formula; space group; method; remark; formation energy referenced to the P4/mmm phases of MgLa2 and MgY2 [meV per atom]
MgLaY; I4mm; optB86b-vdW; doubtful: it includes the strain energy of another functional's geometry; -0.951